When an O atom (bonded to 1 In and 3 Zn; 3.93 Å from the defect) at an O vacancy (charge +2; the missing O was bonded to 2 In and 2 Zn; nearest metals Zn at 2.2 Å, In at 2.5 Å, In at 2.6 Å, Zn at 2.7 Å and Zn at 3.1 Å) in amorphous In-Zn oxide (In:Zn = 1:2) is calculated with LAK on r²SCAN geometries (remark: such values missed their lab check; a learned potential made the glass), the ¹⁷O C_Q is 2.81 MHz. When an O atom (bonded to 3 Ga at 1.83 to 1.99 Å) in amorphous oxide of Ga and Zn in the atomic ratio 5:1 (defect-free, quenched sample 4) is calculated with r2SCAN (remark: such values missed their lab check; a learned potential made the glass), the ¹⁷O C_Q is 5.52 MHz and the electric field gradient asymmetry parameter is 0.39. When an O atom (bonded to 3 Ga at 1.85 to 1.89 Å) in amorphous In-Ga oxide (In:Ga = 1:1) (defect-free, quenched sample 8) is calculated with HSE06 on r²SCAN geometries (remark: such values missed their lab check; a learned potential made the glass), the ¹⁷O C_Q is 4.65 MHz. When an O atom (bonded to 1 In, 1 Ga and 1 Zn at 1.80 to 2.12 Å) in amorphous 1:4:1 indium-gallium-zinc oxide (defect-free, quenched sample 3) is calculated with HSE06 on r²SCAN geometries (remark: such values missed their lab check; a learned potential made the glass), the ¹⁷O C_Q is 5.63 MHz. We ran HSE06 on r²SCAN geometries on an O atom (bonded to 1 Ga and 2 Zn; 3.14 Å from the defect) at an O vacancy with one H 2.1 Å away (charge -1; as H on metal; the missing O was bonded to 1 Ga and 3 Zn; the metals nearest to the vacant site are Ga at 1.5 Å, Zn at 1.7 Å, Zn at 1.8 Å, Zn at 2.0 Å and Zn at 3.3 Å) in amorphous In-Ga-Zn oxide (In:Ga:Zn = 1:1:2) (remark: such values missed their lab check; a learned potential made the glass; it may ionize in a larger cell; metals trap two of the electrons, and in HSE06 such forms are almost never as stable as charge +1) and found that its ¹⁷O C_Q is 5.10 MHz. When an O atom (bonded to 1 In, 1 Ga and 1 Zn; 3.22 Å from the defect) at an O vacancy with one H 2.2 Å away (charge -1; as H on metal; the missing O was bonded to 1 Ga and 2 Zn; the metals nearest to the vacant site are Zn at 1.6 Å, Ga at 1.7 Å, Zn at 1.7 Å, Zn at 2.7 Å and Zn at 3.3 Å) in non-crystalline InGaZnO4 is calculated with LAK on r²SCAN geometries (remark: such values missed their lab check; a learned potential made the glass; it may ionize in a larger cell; metals trap two of the electrons, and in HSE06 such forms are almost never as stable as charge +1), the ¹⁷O C_Q is 4.03 MHz. We ran HSE06 on r²SCAN geometries on an O atom (bonded to 3 In and 1 Zn; 3.23 Å from the defect) at an O vacancy holding one H (charge +1; as H on metal; the missing O was bonded to 1 In and 3 Zn; nearest metals Zn at 1.8 Å, Zn at 2.0 Å, In at 2.4 Å, Zn at 2.5 Å and Zn at 3.0 Å) in amorphous In-Zn oxide (In:Zn = 1:3) (remark: such values missed their lab check; a learned potential made the glass; the sign means little, as η is near 1) and found that its ¹⁷O C_Q is -1.94 MHz. When an O atom (bonded to 1 In, 1 Ga and 2 Zn; to 1 Ga and 2 Zn without the defect; 2.70 Å from the defect) at an O vacancy holding one H (charge +1; as H on metal; the missing O was bonded to 2 In, 1 Ga and 1 Zn; nearest metals In at 2.0 Å, In at 2.1 Å, Ga at 2.7 Å, Zn at 2.9 Å and Zn at 3.0 Å) in amorphous In-Ga-Zn oxide (In:Ga:Zn = 3:2:1) is calculated with HSE06 on r²SCAN geometries (remark: such values missed their lab check; a learned potential made the glass), the ¹⁷O C_Q is -3.17 MHz. When an O atom (bonded to 2 In and 2 Ga; to 1 In and 2 Ga without the defect; 2.42 Å from the defect) at an O vacancy with one H 5.5 Å away (charge +1; as H on metal; the missing O was bonded to 1 In and 2 Ga; the metals nearest to the vacant site are Ga at 1.8 Å, Ga at 2.1 Å, In at 2.3 Å, Ga at 2.8 Å and Ga at 3.3 Å) in amorphous 2:3:1 indium-gallium-zinc oxide is calculated with LAK on r²SCAN geometries (remark: such values missed their lab check; a learned potential made the glass), the ¹⁷O C_Q is 3.58 MHz. We ran r2SCAN on an O atom (neighbours Ga at 1.86 Å (which has 4 O), Ga at 1.89 Å (5 O), In at 2.13 Å (4 O); 3.47 Å from the defect) at interstitial H (charge -1; as H on metal; nearest metals Ga at 1.6 Å, In at 1.9 Å, Ga at 2.9 Å, Ga at 3.3 Å and In at 3.6 Å) in amorphous oxide of In and Ga in the atomic ratio 1:2 (remark: such values missed their lab check; a learned potential made the glass; usually not the lowest form at this charge) and found that its ¹⁷O C_Q is 6.35 MHz and its electric field gradient asymmetry parameter is 0.14. When an O atom (bonded to 1 Ga and 3 Zn; 3.38 Å from the defect) at an O vacancy (charge 0; the missing O was bonded to 1 Ga and 3 Zn; nearest metals Zn at 1.6 Å, Zn at 1.7 Å, Ga at 1.8 Å, Zn at 2.3 Å and Zn at 3.5 Å) in amorphous oxide of Ga and Zn in the atomic ratio 1:2 is calculated with LAK on r²SCAN geometries (remark: such values missed their lab check; a learned potential made the glass), the ¹⁷O C_Q is -3.46 MHz. When an O atom (bonded to 3 In and 1 Ga; 2.71 Å from the defect) at an O vacancy holding two H (charge 0; as two H on metals; the missing O was bonded to 3 In and 1 Ga; nearest metals In at 2.1 Å, Ga at 2.2 Å, In at 2.3 Å, In at 2.4 Å and In at 3.3 Å) in amorphous oxide of In and Ga in the atomic ratio 3:1 is calculated with r2SCAN (remark: such values missed their lab check; a learned potential made the glass), the ¹⁷O C_Q is 1.82 MHz and the electric field gradient asymmetry parameter is 0.06. We ran LAK on r²SCAN geometries on an O atom (bonded to 3 In; 3.92 Å from the defect) at interstitial H (charge -1; as H on metal; nearest metals Ga at 1.7 Å, In at 1.9 Å, Ga at 3.0 Å, In at 3.2 Å and In at 3.4 Å) in amorphous In-Ga oxide (In:Ga = 2:1) (remark: such values missed their lab check; a learned potential made the glass; the structure isn't a minimum in HSE06; usually not the lowest form at this charge) and found that its ¹⁷O C_Q is 2.53 MHz. When an O atom (bonded to 3 In and 1 Zn at 2.01 to 2.25 Å) in amorphous oxide of In and Zn in the atomic ratio 2:1 (defect-free, quenched sample 7) is calculated with HSE06 on r²SCAN geometries (remark: such values missed their lab check; a learned potential made the glass), the ¹⁷O C_Q is 2.69 MHz. We ran r2SCAN on an O atom (bonded to 2 Ga and 2 Zn; to 2 Ga and 1 Zn without the defect; 2.59 Å from the defect) at interstitial H (charge -1; as H on metal; nearest metals Ga at 1.6 Å, Zn at 2.2 Å, Ga at 2.5 Å, Zn at 2.9 Å and Zn at 3.0 Å) in amorphous Ga-Zn oxide (Ga:Zn = 1:1) (remark: such values missed their lab check; a learned potential made the glass; usually not the lowest form at this charge) and found that its ¹⁷O C_Q is 3.34 MHz and its electric field gradient asymmetry parameter is 0.48. When an O atom (bonded to 2 Ga and 1 Zn; 2.68 Å from the defect) at an O vacancy with one H 2.8 Å away (charge -1; as H on metal; the missing O was bonded to 1 In, 1 Ga and 2 Zn; the metals nearest to the vacant site are Ga at 1.5 Å, In at 1.8 Å, Zn at 2.7 Å, Zn at 2.9 Å and Zn at 3.0 Å) in amorphous 3:1:2 indium-gallium-zinc oxide is calculated with r2SCAN (remark: such values missed their lab check; a learned potential made the glass; it may ionize in a larger cell; metals trap two of the electrons, and in HSE06 such forms are almost never as stable as charge +1), the ¹⁷O C_Q is 3.44 MHz and the electric field gradient asymmetry parameter is 0.42. When an O atom (bonded to 1 Ga and 2 Zn; 2.68 Å from the defect) at an O vacancy holding one H (charge -1; as H on metal; the missing O was bonded to 1 In and 2 Ga; nearest metals Ga at 1.9 Å, Ga at 1.9 Å, Zn at 3.0 Å, Ga at 3.1 Å and Ga at 3.2 Å) in amorphous In-Ga-Zn oxide (In:Ga:Zn = 1:2:1) is calculated with LAK on r²SCAN geometries (remark: such values missed their lab check; a learned potential made the glass; it may ionize in a larger cell; metals trap two of the electrons, and in HSE06 such forms are almost never as stable as charge +1; includes a lasting rearrangement of the glass), the ¹⁷O C_Q is 4.55 MHz. When an O atom (bonded to 1 Ga and 3 Zn; 3.06 Å from the defect) at interstitial H (charge -1; as a hydroxyl; nearest metals Ga at 2.3 Å, Zn at 2.4 Å, Zn at 2.7 Å, In at 2.8 Å and Ga at 2.8 Å) in amorphous 1:3:2 indium-gallium-zinc oxide is calculated with HSE06 on r²SCAN geometries (remark: such values missed their lab check; a learned potential made the glass; metals trap two of the electrons, and in HSE06 such forms are almost never as stable as charge +1; includes a lasting rearrangement of the glass), the ¹⁷O C_Q is 2.20 MHz. We ran HSE06 on r²SCAN geometries on an O atom (bonded to 4 Zn; 3.07 Å from the defect) at interstitial H (charge +1; as a hydroxyl; nearest metals Zn at 2.4 Å, Zn at 2.4 Å, Zn at 2.5 Å, Zn at 2.6 Å and Zn at 2.8 Å) in amorphous oxide of Ga and Zn in the atomic ratio 1:5 (remark: such values missed their lab check; a learned potential made the glass; includes a lasting rearrangement of the glass) and found that its ¹⁷O C_Q is 3.74 MHz. When an O atom (bonded to 1 In, 1 Ga and 2 Zn; 3.90 Å from the defect) at interstitial H (charge -1; as a hydroxyl; nearest metals Zn at 2.4 Å, In at 2.7 Å, In at 3.1 Å, Ga at 3.1 Å and Ga at 3.2 Å) in amorphous In-Ga-Zn oxide (In:Ga:Zn = 4:1:1) is calculated with HSE06 on r²SCAN geometries (remark: such values missed their lab check; a learned potential made the glass; it may ionize in a larger cell; metals trap two of the electrons, and in HSE06 such forms are almost never as stable as charge +1; includes a lasting rearrangement of the glass), the ¹⁷O C_Q is -3.50 MHz. When an O atom (bonded to 2 Ga and 1 Zn; 2.60 Å from the defect) at interstitial H (charge -1; as H on metal; nearest metals Ga at 1.6 Å, Zn at 2.1 Å, Zn at 2.8 Å, Ga at 2.9 Å and Zn at 3.5 Å) in amorphous oxide of Ga and Zn in the atomic ratio 2:1 is calculated with LAK on r²SCAN geometries (remark: such values missed their lab check; a learned potential made the glass; usually not the lowest form at this charge; includes a lasting rearrangement of the glass), the ¹⁷O C_Q is 4.05 MHz. When an O atom (bonded to 2 In and 1 Zn; to 2 In and 2 Zn without the defect; 3.21 Å from the defect) at an O vacancy holding two H (charge +2; as one H on metal and a hydroxyl; the missing O was bonded to 2 In and 1 Zn; nearest metals Zn at 1.8 Å, In at 2.2 Å, In at 2.5 Å, In at 3.4 Å and In at 3.4 Å) in amorphous oxide of In and Zn in the atomic ratio 5:1 is calculated with HSE06 on r²SCAN geometries (remark: such values missed their lab check; a learned potential made the glass), the ¹⁷O C_Q is -3.21 MHz. When an O atom (bonded to 2 In and 1 Ga; 3.45 Å from the defect) at an O vacancy with one H 2.9 Å away (charge -1; as H on metal; the missing O was bonded to 4 Ga; the metals nearest to the vacant site are Ga at 1.4 Å, Ga at 1.5 Å, Ga at 2.4 Å, Ga at 3.5 Å and Ga at 3.8 Å) in amorphous In-Ga oxide (In:Ga = 1:5) is calculated with HSE06 on r²SCAN geometries (remark: such values missed their lab check; a learned potential made the glass; metals trap two of the electrons, and in HSE06 such forms are almost never as stable as charge +1), the ¹⁷O C_Q is 5.49 MHz. When an O atom (bonded to 1 Ga and 3 Zn; 2.83 Å from the defect) at interstitial H (charge +1; as a hydroxyl; nearest metals Zn at 2.2 Å, Zn at 2.4 Å, Ga at 2.4 Å, In at 2.7 Å and Zn at 2.8 Å) in amorphous In-Ga-Zn oxide (In:Ga:Zn = 1:3:6) is calculated with HSE06 on r²SCAN geometries (remark: such values missed their lab check; a learned potential made the glass), the ¹⁷O C_Q is -2.74 MHz. When an O atom (bonded to 3 In at 2.12 to 2.16 Å) in amorphous oxide of In and Zn in the atomic ratio 1:1 (defect-free, quenched sample 7) is calculated with r2SCAN (remark: such values missed their lab check; a learned potential made the glass), the ¹⁷O C_Q is 4.61 MHz and the electric field gradient asymmetry parameter is 0.32.